First-principles data

1. Ni₂GeS₄ (I4̄2m, no. 121): r²SCAN mass density 4.058 g/cm³, average nearest-neighbor distance ⟨dNN⟩ 2.181 Å, a-axis lattice constant 5.132 Å, lattice parameter c 9.890 Å, mean bond length between the Ni site and its 4 nearest neighbours 2.169 Å